| Crystal | System | Functional | Remark | E_des of the etch product [eV] |
|---|---|---|---|---|
| HfOF2 in the amorphous phase | reaction Hf(HCOO)* + 3 F* → Hf vacancy + HfF3(HCOO)(g) at a top Hf atom (originally bonded to 6 F), surface unit cell of 1.39 nm² | ωB97M-V//r2SCAN+rVV10 | not checked against measurements; one site of one small amorphous model | 3.61 |